Compound & System & Method & Remark & Result \\
\hline
the gas-phase reaction TaCl4(OCH2CF3) → TaCl4 + OCH2CF3 & - & PBE0-D3(BJ) & not checked against measurements & reaction enthalpy for bond cleavage at 298 K 368.1 kJ/mol; ΔS_rxn at 298 K and 1 bar 192 J/(mol K) \\
gas-phase reaction GeI4 → GeI3 + I & - & r2SCAN-D4//PBE0-D3(BJ) & - & reaction enthalpy for bond cleavage at 298 K 202.6 kJ/mol \\
gas-phase reaction MgPhCl → MgCl + Ph & - & ωB97M(2)//PBE0-D3(BJ) & not checked against measurements & reaction enthalpy for bond cleavage at 298 K 298.4 kJ/mol \\
gas-phase reaction Co(MeCp)(C2H4)2 → Co(MeCp)(C2H4) + C2H4 & - & ωB97M-V//PBE0-D3(BJ) & this method missed its lab check; unsure, as CCSD(T) disagrees & reaction enthalpy for bond cleavage at 298 K 48.4 kJ/mol; ΔGr at 298 K and 1 bar -12 kJ/mol; ΔGr at 500 K and 1 bar -52 kJ/mol; ΔGr at 700 K and 1 bar -91 kJ/mol \\
gas-phase reaction Ru(acac)2(CO)2 → Ru(acac)2(CO) + CO & acac: acetylacetonato & ωB97M-V//PBE0-D3(BJ) & this method missed its lab check & reaction enthalpy for bond cleavage at 298 K 156.5 kJ/mol; ΔGr at 298 K and 1 bar 110 kJ/mol; ΔGr at 500 K and 1 bar 78 kJ/mol; ΔGr at 700 K and 1 bar 46 kJ/mol \\
gas-phase reaction SiH2(NH3) → SiH2 + NH3 & - & CCSD(T)//PBE0-D3(BJ) & not checked against measurements & reaction enthalpy for bond cleavage at 298 K 104.9 kJ/mol \\
gas-phase reaction RuCp(dmpd) → Ru(dmpd) + Cp & dmpd: 2,4-dimethylpentadienyl & ωB97M(2)//PBE0-D3(BJ) & not checked against measurements; far from the other functionals & reaction enthalpy for bond cleavage at 298 K 576.9 kJ/mol \\
gas-phase reaction Zr(MeCp)2Me(OMe) → Zr(MeCp)2Me + OMe & - & PBE0-D3(BJ) & not checked against measurements & reaction enthalpy for bond cleavage at 298 K 403.2 kJ/mol; ΔS_rxn at 298 K and 1 bar 185 J/(mol K) \\
the gas-phase reaction In(iBu)3 → In(iBu)2 + iBu & - & ωB97M-V//PBE0-D3(BJ) & not checked against measurements & reaction enthalpy for bond cleavage at 298 K 256.2 kJ/mol; ΔGr at 298 K and 1 bar 195 kJ/mol; ΔGr at 500 K and 1 bar 151 kJ/mol; ΔGr at 700 K and 1 bar 106 kJ/mol \\
gas-phase reaction MgCpCl → MgCp + Cl & - & CCSD(T)//PBE0-D3(BJ) & not checked against measurements & reaction enthalpy for bond cleavage at 298 K 468.9 kJ/mol \\
gas-phase reaction TeMe(NEt2) → TeMe + NEt2 & - & CCSD(T)//PBE0-D3(BJ) & not checked against measurements; spin-orbit coupling is treated only roughly & reaction enthalpy for bond cleavage at 298 K 172.5 kJ/mol \\
gas-phase reaction InH2Et → InHEt + H & - & PBE0-D3(BJ) & not checked against measurements & reaction enthalpy for bond cleavage at 298 K 284.2 kJ/mol; ΔS_rxn at 298 K and 1 bar 113 J/(mol K) \\
gas-phase reaction RuCl4 → RuCl3 + Cl & - & ωB97M-V//PBE0-D3(BJ) & not checked against measurements; a ground state's spin is unsure & reaction enthalpy for bond cleavage at 298 K 232.9 kJ/mol; ΔGr at 298 K and 1 bar 187 kJ/mol; ΔGr at 500 K and 1 bar 154 kJ/mol; ΔGr at 700 K and 1 bar 121 kJ/mol \\
gas-phase reaction Sb(CF3)Cl2 → SbCl2 + CF3 & - & CCSD(T)//PBE0-D3(BJ) & - & reaction enthalpy for bond cleavage at 298 K 220.2 kJ/mol \\
gas-phase reaction Cu(nacnac)(PH3) → Cu(nacnac) + PH3 & nacnac: N,N'-dimethyl-2,4-pentanediiminato & r2SCAN-D4//PBE0-D3(BJ) & this method missed its lab check & reaction enthalpy for bond cleavage at 298 K 129.1 kJ/mol \\
gas-phase reaction BH2Br → BHBr + H & - & PBE0-D3(BJ) & not checked against measurements & reaction enthalpy for bond cleavage at 298 K 418.6 kJ/mol; ΔS_rxn at 298 K and 1 bar 120 J/(mol K) \\
gas-phase reaction SeClI → SeCl + I & - & r2SCAN-D4//PBE0-D3(BJ) & spin-orbit coupling is treated only roughly & reaction enthalpy for bond cleavage at 298 K 158.7 kJ/mol \\
the gas-phase reaction SnEt3 → SnEt2 + Et & - & ωB97M-V//PBE0-D3(BJ) & - & reaction enthalpy for bond cleavage at 298 K 153.5 kJ/mol; ΔGr at 298 K and 1 bar 100 kJ/mol; ΔGr at 500 K and 1 bar 62 kJ/mol; ΔGr at 700 K and 1 bar 24 kJ/mol \\
the gas-phase reaction FeCpMe(CO)2 → FeCp(CO)2 + Me & - & ωB97M-V//PBE0-D3(BJ) & unsure, as CCSD(T) disagrees & reaction enthalpy for bond cleavage at 298 K 181.6 kJ/mol; ΔGr at 298 K and 1 bar 130 kJ/mol; ΔGr at 500 K and 1 bar 94 kJ/mol; ΔGr at 700 K and 1 bar 59 kJ/mol \\
gas-phase reaction Fe(dmbd)(CO)3 → Fe(CO)3 + dmbd & dmbd: 2,3-dimethylbutadiene & PBE0-D3(BJ) & not checked against measurements & reaction enthalpy for bond cleavage at 298 K 233.7 kJ/mol; ΔS_rxn at 298 K and 1 bar 222 J/(mol K) \\
gas-phase reaction TaMeCl4 → TaMeCl3 + Cl & - & r2SCAN-D4//PBE0-D3(BJ) & - & reaction enthalpy for bond cleavage at 298 K 383.9 kJ/mol \\
gas-phase reaction In(allyl)Me2 → InMe2 + allyl & - & ωB97M(2)//PBE0-D3(BJ) & not checked against measurements & reaction enthalpy for bond cleavage at 298 K 209.5 kJ/mol \\
the gas-phase reaction ZnCl2(PH3) → ZnCl2 + PH3 & - & CCSD(T)//PBE0-D3(BJ) & not checked against measurements & reaction enthalpy for bond cleavage at 298 K 38.2 kJ/mol \\
the gas-phase reaction Ge(NEt2)2 → Ge(NEt2) + NEt2 & - & r2SCAN-D4//PBE0-D3(BJ) & not checked against measurements & reaction enthalpy for bond cleavage at 298 K 254.8 kJ/mol \\